DFT results

MgCdTe2 (Cm); GGA-PBE; minimum distance from Cd to any other atom 2.859 Å
monoclinic CdH2O2 (#8); PBE+D3(BJ); minimum distance from Cd to any other atom 2.263 Å